First-principles data

Q: What does PBE give for ordered ScTa0.5Nb0.5N2 in P-6m2?
A: The lowest optical phonon frequency at Γ (imaginary shown as negative) is 115.1 cm-1.

Q: What does PET-OMAD-S (machine-learned potential) give for ordered In0.6Ga0.4P0.8As0.2 in R3m?
A: The lowest optical phonon frequency at Γ (imaginary shown as negative) is 36.00 cm-1.

Task: estimate the PET-OMat-S (machine-learned potential) result for YScInN3 in Imm2.
Answer: lowest optical phonon frequency at Γ (imaginary shown as negative) 116.6 cm-1

Task: estimate the SevenNet-0 (machine-learned potential) result for InAlO3 in Cc.
Answer: lowest optical phonon frequency at Γ (imaginary shown as negative) 92.48 cm-1